Computed values

ferroelectric orthorhombic HfO₂, Y incorporated on the Hf sublattice adjacent to F incorporated on the O sublattice, charge -1, spin 1/2, on the O site with 3 Hf at a mean 2.10 Å, about C1 symmetry, nucleus: Hf with 7 O at 2.06 to 2.22 Å, 3.38 Å from the atom with the most spin by DD-PBE0 on HSE06 geometries (remark: hardly checked against measurements for such a metal; this charge is never the stable one; the electron may be partly the host's own; the orbital term is left out, and may be large; the isotropic part lacks core polarization) => ¹⁷⁷Hf isotropic hyperfine parameter a_iso 30.6 MHz, ¹⁷⁷Hf dipolar HFC A_dip (A∥ = A_iso + 2A_dip) -0.95 MHz